## elemental ruthenium in P6_3/mmc, (0001) cleavage through a layer of interstitial O, O coverage 3.95 atoms nm⁻² or 1 per 4 primitive 1×1 cells, no net cell charge, cleavage through a 2.13 Å interlayer gap
DFT (r2SCAN) results
traction at a rigid opening displacement of 0.25 Å: 31.2 GPa
traction at a rigid opening displacement of 0.41 Å: 34.7 GPa
traction at a rigid opening displacement of 0.45 Å: 34.6 GPa
traction at a rigid opening displacement of 0.65 Å: 31.0 GPa
traction at a rigid opening displacement of 0.9 Å: 24.0 GPa
traction at a rigid opening displacement of 1.4 Å: 12.3 GPa

## aluminium in Fm-3m, (111) cleavage through a layer of interstitial F, F coverage 3.63 atoms nm⁻² or 1 per 4 primitive 1×1 cells, no net cell charge, cleavage through a 2.30 Å interlayer gap
DFT (r2SCAN) results
traction at a rigid opening displacement of 2.2 Å: 1.76 GPa

## Co in P63/mmc, cleavage through a sheet of Si on Co sites in the (0001) plane, 4.78 Si per nm² or 1 per 4 primitive cells of the plane, neutral cell, cut between atomic planes 1.98 Å apart
DFT-PBEsol results
traction at a rigid opening displacement of 2.2 Å: 5.39 GPa

## elemental silicon in Fd-3m, cleavage along a (111) plane doped with Ge at Si sites, Ge coverage 1.95 atoms nm⁻² or 1 per 4 primitive 1×1 cells, no net cell charge, cleavage through a 2.36 Å interlayer gap
DFT (r2SCAN) results
traction at a rigid opening displacement of 0.25 Å: 16.8 GPa
traction at a rigid opening displacement of 0.45 Å: 21.2 GPa
traction at a rigid opening displacement of 0.6 Å: 21.9 GPa
traction at a rigid opening displacement of 0.65 Å: 21.8 GPa
traction at a rigid opening displacement of 0.9 Å: 20.2 GPa
traction at a rigid opening displacement of 1.4 Å: 13.5 GPa

## carborundum in P6_3mc, (10-10) cleavage, 4H phase, cut across a 0.89 Å interplanar gap, Si and C in the top layer of each surface
DFT (r2SCAN) results
traction at a rigid opening displacement of 1.05 Å: 44.8 GPa
traction at a rigid opening displacement of 1.4 Å: 27.9 GPa
traction at a rigid opening displacement of 1.9 Å: 11.9 GPa
traction at a rigid opening displacement of 2.6 Å: 1.56 GPa
traction at a rigid opening displacement of 3.6 Å: 0.40 GPa

## copper in Fm-3m, cleavage along a (111) plane doped with As at Cu sites, As coverage 4.52 atoms nm⁻² or 1 per 4 primitive 1×1 cells, no net cell charge, cleavage through a 2.06 Å interlayer gap
DFT (r2SCAN) results
traction at a rigid opening displacement of 0.25 Å: 14.0 GPa
traction at a rigid opening displacement of 0.45 Å: 16.5 GPa
traction at a rigid opening displacement of 0.65 Å: 15.6 GPa
traction at a rigid opening displacement of 0.9 Å: 12.8 GPa
traction at a rigid opening displacement of 1.4 Å: 7.35 GPa
traction at a rigid opening displacement of 2.2 Å: 2.58 GPa

## beryllium in P6_3/mmc, (11-20) cleavage, cleaved between atomic layers spaced 1.13 Å apart
DFT (r2SCAN) results
traction at a rigid opening displacement of 0.15 Å: 19.2 GPa
traction at a rigid opening displacement of 0.3 Å: 29.9 GPa
traction at a rigid opening displacement of 0.45 Å: 34.6 GPa
traction at a rigid opening displacement of 0.54 Å: 35.3 GPa
traction at a rigid opening displacement of 0.6 Å: 35.0 GPa
traction at a rigid opening displacement of 0.8 Å: 31.6 GPa